DFT results

Within r2SCAN+rVV10, ZnMe2 adsorbed on hydroxylated α-Al2O3(0001), with 15.3 bridging OH per nm² (molecular adsorbate, areal density 0.73 nm⁻²) is found to have a shortest Zn(adsorbate)-O(surface) bond length of 2.17 angstrom and a largest change in Zn-C bond length on adsorption of 0.065 angstrom. cleavage of hydrogen from surface-bound CH3CHCH3, with CH3CCH3 and H both staying adsorbed, on tetragonal WSi2(112) terminated by silicon was studied in RPBE//rev-vdW-DF2 (remark: the barrier may be too low, as DFT didn't follow the whole path), where its activation energy (E_a) relative to the adsorbed reactant state equals 1.88 eV.